Q: What does PBEsol on HSE06 geometries give for a Ti-on-Hf substitution complexed with a Si-on-Hf substitution in m-HfO2 (charge +1, spin 1/2, about C1 symmetry, nucleus: O with 3 Hf at 2.04 to 2.14 Å, 4.8 Å from the atom with the most spin) (remark: a lower, rearranged state exists)?
A: The ¹⁷O isotropic hyperfine coupling constant is -4.28 MHz, the uniaxial hyperfine constant b of the oxygen-17 nucleus (A∥ = a + 2b) is -6.48 MHz, the ¹⁷O NQCC is 0.40 MHz and the Voronoi atomic spin population ρ is 0.041 electrons.

Task: estimate the rev-vdW-DF2//r²SCAN+rVV10 result for the reaction Al* + 3 F* + 2 CH3COOH(g) → Al vacancy + AlF(CH3COO)2(g) + 2 HF(g) at a top Al atom (originally bonded to 6 F) on α-AlF3(01-12) at its sixfold-coordinated site (1.92 nm² cell) (remark: r2SCAN+rVV10 missed its lab check on which materials etch).
Answer: energy change of the overall reaction per etched atom 4.52 eV

Task: estimate the LAK on r²SCAN geometries result for a Ga atom (bonded to 4 O; 2.87 Å from the defect) at an O vacancy holding one H (charge +1; as H on metal; the missing O was bonded to 1 Ga and 3 Zn; nearest metals Zn at 1.7 Å, Zn at 2.1 Å, Ga at 2.7 Å, Zn at 2.7 Å and Ga at 3.5 Å) in amorphous In-Ga-Zn oxide (In:Ga:Zn = 1:3:6) (remark: such values missed their lab check; a learned potential made the glass).
Answer: C_Q (e²qQ/h) of ⁷¹Ga 12.9 MHz

Task: estimate the r2SCAN result for a near-interface Si dangling bond (three N neighbours) with an extra Cl, Si3N4 on polar-face Al0.25Ga0.75N (1.0 Å into the amorphous Si3N4 from interface 2, the N face, (000-1), of Al0.25Ga0.75N against Si3N4) (remark: one site in one model; shallow levels aren't counted; a lower structure may be missing).
Answer: charge state stable throughout the band gap of Al0.25Ga0.75N 0.00 e

Task: estimate the r²SCAN-D4//ωB97X-D3(BJ) result for the reactant complex of the gas-phase abstraction Ti(N(CH3)2)2Cl2 + OH → Ti(CH3NCH2)(N(CH3)2)Cl2 + H2O (doublet) (remark: not checked against measurements).
Answer: H_rel (298 K, separated reactants as zero) -214.1 kJ/mol

Task: estimate the HSE06 at r²SCAN's lattice result for As on N's site next to interstitial Be in wurtzite GaN (P63mc) (charge +2, Cs symmetry, local vibrational mode: the 3rd highest of 7, mostly of atoms other than the defect's Be, in a phonon gap) (remark: its lab check passed, but had no case like this).
Answer: harmonic frequency 502 cm⁻¹

Task: estimate the RPBE ΔSCF on r²SCAN+rVV10 geometries result for an O atom (in C4O4W; bonded to C, and to 2 W of the surface) of the adsorbed product of the step W(CO)5* → W(CO)4* + CO* (earlier: W(CO)6 dissociates at its bond to CO) on bare W(110) surface (coverage 0.88 per nm²) (remark: its lab check passed, but had no case like this; the product may have lower forms).
Answer: O 1s binding energy (referenced to the Fermi level, calibrated to one measured line) 531.19 eV

Q: What does r²SCAN molecular dynamics give for one impact of a neutral 25 eV Ne atom on two-dimensional MoS2 monolayer (incident along the normal, on a line that passes 1.44 Å from S at the top and 1.89 Å from S at the top, slab at 0 K, depths below the host's highest atom, negative above it) (remark: one trajectory, not a mean)?
A: The projectile dNN (t = 24.5 fs) is 1.89 Å, the projectile dNN (t = 31.2 fs) is 1.92 Å, the projectile dNN (t = 49.7 fs) is 1.97 Å, the projectile dNN (t = 95 fs) is 2.50 Å, the projectile dNN (t = 144.7 fs) is 2.75 Å and the projectile dNN (t = 169.7 fs) is 3.69 Å.

Task: estimate the HSE06 at r²SCAN's lattice result for a N interstitial complexed with an Y-on-Al substitution in wurtzite AlN (charge 0, Cs symmetry, local vibrational mode: the only one, mainly a stretch of N-N).
Answer: harmonic frequency 1410 cm⁻¹

Q: What does HSE06 give for a Sb-on-Ga antisite in zinc blende GaSb (F-43m, #216) (net spin 1 μB at charge +1 and 0 μB at charge 0)?
A: The total mass-weighted distortion ΔQ (+1/0) is 2.16 amu^½ Å and the maximum displacement of any atom between the q = +1 and q = 0 geometries is 0.07 Å.

Q: What does r²SCAN+rVV10 give for tetragonal P42/nmc HfO2 with Ce substituting 12.5% of the cations (clamped to the polar phase's (001) plane at -2% biaxial strain, in its own lowest orientation, one quasi-random Hf28Ce4O64 cell) (remark: the tetragonal cell is distorted, and is tetragonal only on average)?
A: The mass density is 10.106 g/cm3.

Task: estimate the HSE06 result for a C-on-O substitution in cubic In2O3 (net spin 1 μB at charge +5 and 0 μB at charge +4, in a metastable form at charge +4) (remark: it has rearranged away from the named sites; one charge is never the lowest (negative U); the same atoms are lower as another defect; an unsure charge correction; the host also self-traps holes; such barriers missed their lab check, and real ones can be far lower).
Answer: hole capture barrier Eb (classical, CCD, initial charge state q = +4) 0.10 eV

Q: What does HSE06-D3(BJ)//r²SCAN+rVV10 give for the etch step (*N)2(*NH)Si(OH) + HF(g) + HF(g) → (*N)(*NH)SiF(OH) + *NH + HF(g) (HF breaking the Si-N back bond (to *N), with a second HF as the proton's relay) on β-Si3N4(0001) surface with 6.0 OH groups and 6.0 NH groups per nm² (1.50 nm² cell) (remark: not checked against measurements; a better way to the gas may need less; the surface is metastable, as it has a lower form)?
A: The E_des of the gaseous product is 0.53 eV.

Task: estimate the r²SCAN on HSE06 geometries result for Y on Al's site next to Y on Al's site in alpha-Al2O3 (R-3c) (charge -1, spin 1/2, about C1 symmetry).
Answer: sum of Al atomic spin populations 0.08 electrons, sum of O atomic spin populations 0.37 electrons and sum of Y atomic spin populations 0.55 electrons

Q: What does rev-vdW-DF2//r²SCAN+rVV10 give for the reaction N(surface) + 2 H2O(g) → 2 O(surface) + NH3(g) + 1/2 H2(g) on initially bare (100) surface of ZrN after replacing 4.8 N per nm² with 2 O each (0.84 nm² cell) (remark: not checked against measurements; a rebuilt layer, which a real surface needn't reach)?
A: The mean energy change of the reaction on going from zero to this coverage is -2.21 eV and the ΔEr averaged over the coverage interval starting at 2.4 nm⁻² and ending at this coverage is -2.58 eV.

Task: estimate the HSE06-D3(BJ)//r²SCAN+rVV10 result for the etch step (*Si)3SiBr + HCl(g) → (*Si)2SiBrCl + *SiH (HCl breaking the Si-Si back bond) on (111) surface of silicon with every outermost atom terminated by a single hydrogen atom (1.15 nm² cell) (remark: not checked against measurements; other bonds change too; the product probably lies well above its usual form).
Answer: reaction energy from separated reactants to product 1.29 eV